Simulation summary

With PBEsol, we obtain for the tin gallium tantalum oxide Sn₂GaTaO₆ (P4/mmm, no. 123) (remark: doubtful: it includes the strain energy of another functional's geometry) an E_f of -1.99 eV/atom.